DFT results

Calculations on K replacing Rb (site 1 of 2) in Rb₂Mo₃As₃ (space group P6̄m2, No. 187) (1 in 8) with r²SCAN yield a substitution energy of 0.09 eV.

Calculations on the (110) surface of orthorhombic Ge1 Ir1 P1 (space group Pmn2₁) (10.1 Å slab) with r2SCAN+SOC yield a surface energy of 1.38 J/m².

With PBEsol, we obtain for Ba8AuIn2 (space group C2/m) a volume of 41.6 Å³ per atom.

With r²SCAN, we obtain for Sn substituting for Sb in Hf5GaSb3 (space group P63/mcm) (1 in 12) a lattice constant a of 8.582 Å, a lattice constant c of 5.765 Å, a mean distance from the doped site to its 13 nearest neighbours of 3.171 Å and a change in volume per atom of 0.078 %.

Calculations on tetragonal Mg1 Sc4 Y1 (space group P4/mmm) with PBEsol yield a density of states within about 0.2 eV of the Fermi level of 1.613 states/eV per atom, a shear modulus (Hill average) of 26.58 GPa, a Young's modulus (Hill average) of 67.77 GPa, an elastic constant C11 of 92.91 GPa, an elastic constant C12 of 14.51 GPa and an elastic constant C13 of 43.79 GPa.

With r²SCAN, we obtain for a neutral N vacancy in Zr3N2 (space group R-3c) (30-atom cell) a mean outward shift of the defect site's first shell of neighbours of 0.055 Å and a largest shift of a host atom of 0.060 Å.

Calculations on Te_P in B1 scandium monophosphide (1 of 27 replaced) with r2SCAN+SOC yield a density of states within about 0.4 eV of the Fermi level of 0.119 states/eV per atom.

Calculations on neutral Va_Lu in triclinic Cl1 Lu1 O4 W1 (space group P1̄) (42 atoms per supercell) with PBEsol yield a largest shift of a host atom of 1.522 Å.

Calculations on Li2HfTiRh2Pb2 (space group P-4m2) with ωB97X yield a calculated band gap of 5.32 eV.

Calculations on Sb_Al in tetragonal Al2 Ru1 (space group I4/mmm) (1 of 32 replaced) with OFR2 (remark: doubtful: it includes the strain energy of another functional's geometry) yield a substitution energy of 2.16 eV.

Calculations on Ge_Al in orthorhombic Al1 F5 Mn1 (space group Cmcm) (1 of 6 replaced) with PBEsol (remark: doubtful: the run may have ended in a false, metastable or unconverged electronic or spin state) yield a net spin moment of the cell of 29 μB.

Calculations on Sb_Sn (site 2 of 3) in monoclinic ordered Sn₀.₅Ge₀.₅Te (space group C2) (1 of 9 replaced) with r²SCAN (remark: doubtful) yield a substitution energy of 0.94 eV.